DFT results

Within r²SCAN on r²SCAN+rVV10 geometries, the adsorbed product of the step O-Hf(NMe2)3* + H2O → O-Hf(NMe2)2(OH)* + HNMe2 (earlier: Hf(NMe2)4 binds at O-H and loses NMe2 as HNMe2) on (-111)-oriented monoclinic ZrO2 after surface hydroxylation (4.5 × 10¹⁴ OH/cm² in bridging sites) (adsorption density 0.75 nm⁻²) (remark: the product may have lower forms) is found to have a ΔE_vac (adsorbate-covered minus adsorbate-free surface) of -0.21 eV.
Within r²SCAN on r²SCAN+rVV10 geometries, the adsorbed product of the step OH* + H2S → SH* + H2O on hydroxylated wurtzite ZnO(0001) surface with 5.6 OH per nm² in bridge sites (adsorption density 0.92 nm⁻²) (remark: the slab has an unscreened polarization field; the product may have lower forms) is found to have a ΔE_vac (adsorbate-covered minus adsorbate-free surface) of 1.01 eV.
Within r²SCAN on r²SCAN+rVV10 geometries, intact adsorbed acetylacetone (enol) on hydroxylated hexagonal La2O3(0001), with 10.0 OH per nm² (coverage 0.83 per nm²) (remark: one of several forms of this termination; the surface is metastable, as it has a lower form; at best metastable, as a reacted form is lower; a bond of the surface opens) is found to have a ΔE_vac (adsorbate-covered minus adsorbate-free surface) of 0.35 eV.
Within r²SCAN on r²SCAN+rVV10 geometries, intact adsorbed SiMe3(NMe2) on pristine anatase TiO2(101) (adsorption density 0.86 nm⁻²) is found to have a ΔE_vac (adsorbate-covered minus adsorbate-free surface) of -0.90 eV.
Reacted ClF3 (split into Cl (on Si) and 3 × F (on Si)) on Si0.5Ge0.5(100)-(2×1), with one Cl on each dimer atom (coverage 0.82 per nm²) was studied in r²SCAN on r²SCAN+rVV10 geometries (remark: one random arrangement of the alloy; other products may be lower), where its ΔE_vac (adsorbate-covered minus adsorbate-free surface) equals -0.11 eV.
Within r²SCAN on r²SCAN+rVV10 geometries, the adsorbed product of the step O-Mo(NMe2)3* + H2O → O-Mo(NMe2)2(OH)* + HNMe2 (earlier: Mo(NMe2)4 binds at O-H and loses NMe2 as HNMe2) on silanol-terminated SiO2 (α-cristobalite, (101) face) with 4.9 single ≡Si–OH sites per nm² (adsorption density 0.61 nm⁻²) (remark: not fully relaxed in its magnetic state; the product may have lower forms) is found to have a ΔE_vac (adsorbate-covered minus adsorbate-free surface) of -0.70 eV.
Intact adsorbed Mo(CO)6 on pristine MgO (100) facet (adsorption density 0.71 nm⁻²) was studied in r²SCAN on r²SCAN+rVV10 geometries (remark: a bond of the surface opens), where its ΔE_vac (adsorbate-covered minus adsorbate-free surface) equals 1.02 eV.
Intact adsorbed 2,2,6,6-tetramethyl-3,5-heptanedione (enol) on hydroxylated (-111) face of monoclinic-phase HfO2 bearing 2.3 terminal and 2.3 bridging OH groups per square nanometer (adsorption density 0.57 nm⁻²) was studied in r²SCAN on r²SCAN+rVV10 geometries (remark: at best metastable, as a reacted form is lower), where its ΔE_vac (adsorbate-covered minus adsorbate-free surface) equals -0.85 eV.
Intact adsorbed trimethyl(pyrrolidino)silane on hydroxylated α-Al2O3(0001), with 15.3 bridging OH per nm² (coverage 0.73 per nm²) was studied in r²SCAN on r²SCAN+rVV10 geometries, where its ΔE_vac (adsorbate-covered minus adsorbate-free surface) equals -0.07 eV.
Intact adsorbed PH3 on pristine GaAs (110) facet (adsorption density 0.74 nm⁻²) was studied in r²SCAN on r²SCAN+rVV10 geometries, where its ΔE_vac (adsorbate-covered minus adsorbate-free surface) equals -0.55 eV.